Computed values

| Formula | Space group | Method | Result |
|---|---|---|---|
| cesium hexafluoroosmate(IV) | P-3m1, trigonal | r2SCAN shifted to the HSE06 gap | calculated absorption threshold measured from the band-gap energy 4.30 eV; direct-transition absorption onset at α = 10 × 10⁴ cm⁻¹ 6.91 eV; linear absorption coefficient (direct transitions, 589 nm) 0.00 per μm; theoretical maximum power conversion efficiency of a 0.5 μm thick solar cell from direct absorption 1.7 % |
| Au3NiPd4 | I4/mmm, tetragonal | r²SCAN | volume magnetization μ0M 0.16 T; spin polarization P at the Fermi energy -27 % |